Calculated properties

Calculations on Zr<sub>5</sub>Te<sub>4</sub> (001) (I4/m, No. 87) (film 3.8 angstroms in thickness) with r2SCAN+SOC yield a CBM depth below vacuum of 3.58 eV.